First-principles data

VNb₂Be₆N₉ [Cm] by DFT (r2SCAN) -> net magnetic moment 0.0 μB per atom
CuGa₂O₄ (copper(II) gallate) [I4₁/amd] by r²SCAN+rVV10 -> net magnetic moment 0.0 μB per atom
ZnRbP [P6₃/mmc] by LAK -> net magnetic moment 0.0 μB per atom
Mo₂TaC₂ [R3̄m] by DFT (r2SCAN) -> net magnetic moment 0.0 μB per atom
RbSbOF₄ [Imma] by DFT (r2SCAN) -> net magnetic moment 0.0 μB per atom
InBa₂BSe₅ [Pm] by DFT (r2SCAN) -> net magnetic moment 0.0 μB per atom
ThI₂Cl₂ [I4₁22] by DFT (PBE) -> net magnetic moment 0.0 μB per atom
Mn₃Li₄GeP₂ [P4mm] by DFT (r2SCAN) -> net magnetic moment 0.0 μB per atom
Zr2NbAl [P42/mmc] by DFT (r2SCAN) -> net magnetic moment 0.1 μB per atom
Hf₂PTe₂ [P3̄m1] by r²SCAN+rVV10 -> net magnetic moment 0.0 μB per atom
In₂BaTe₄ [P4/nbm] by DFT (r2SCAN) -> net magnetic moment 0.0 μB per atom
OsLi₂F₅ [I422] by DFT (r2SCAN) -> net magnetic moment 0.0 μB per atom
Mn₂NiLi₂O₅ [Immm] by r²SCAN+U -> net magnetic moment 0.0 μB per atom
ZnLiBO₃ [P1] by hybrid DFT (HSE06) -> net magnetic moment 0.0 μB per atom
Ni₂K₂Cs₄O₇ [C2/m] by DFT (r2SCAN) -> net magnetic moment 0.0 μB per atom
MoKCs₂Cl₆ [Fm3̄m] by r²SCAN+U+rVV10 -> net magnetic moment 0.0 μB per atom
MnCrO₄H₂ [Fdd2] by r²SCAN+U -> net magnetic moment 0.0 μB per atom
CuBaSb [P6₃/mmc] by hybrid DFT (HSE06) -> net magnetic moment 0.0 μB per atom
Fe₂CsSb₂O₇ [P1] by r²SCAN+U -> net magnetic moment 0.0 μB per atom
Janus SnSeS [P3m1] by r²SCAN+rVV10 -> net magnetic moment 0.0 μB per atom
CuNb4C2S4 [P3m1] by r²SCAN+rVV10 -> net magnetic moment 0.0 μB per atom
cubic perovskite caesium calcium fluoride by DFT (r2SCAN) -> net magnetic moment 0.0 μB per atom
ZrNH [F-43m] by DFT (r2SCAN) -> net magnetic moment 0.0 μB per atom
ZrBiKS₄ [Pmma] by r²SCAN+rVV10 -> net magnetic moment 0.0 μB per atom